Calculated properties

Ag diffusion along the Σ17 (410)[001] symmetric tilt grain boundary in fcc Cu by RPBE (remark: the same calculation in r2SCAN missed its lab check) -> vacancy-mediated migration barrier of substitutional Ag on Cu sites along [001], as an Ag–vacancy pair 1.01 eV, vacancy-mediated migration barrier of substitutional Ag on Cu sites along [1-40], as an Ag–vacancy pair 1.42 eV